DFT results

r²SCAN+rVV10 predicts that a surface Si atom (bonded to 4 Ni and Si, and to C of the adsorbate; 0.2 Å above the adsorbate-free surface's top heavy atom) beside reacted AlHMe2 (split into CH4Al (on Ni and Si) and CH3 (on Si)) on clean (010) face of orthorhombic NiSi (Pnma, shortest axis b) (θ = 0.89 nm⁻²) (remark: the thin slab distorts; the surface is metastable, as it has a lower form; other products may be lower) has a shortest Si–Ni bond length of 2.26 Å, a longest Si–Ni bond of 2.47 Å, a Si–Si bond length of 2.50 Å and a length of the Si-C bond to the adsorbed species of 1.89 Å.